First-principles data

## bare (-111) surface of monoclinic HfO2, surface Hf atom (bonded to 6 O, and to O of the adsorbate; 1.3 Å below the adsorbate-free surface's top heavy atom; one of 2 alike) beside intact adsorbed hexafluoroacetylacetone (enol), coverage 0.76 per nm²
HSE06 ΔSCF on r2SCAN+rVV10 geometries results
remark: its lab check passed, but had no case like this; its calibration, in a metal, may not carry over; at best metastable, as a reacted form is lower; less sure for a transition metal in a compound
core-level Hf 4f7/2 binding energy (from the vacuum level of the adsorbate-free surface, calibrated to one measured line): 21.48 eV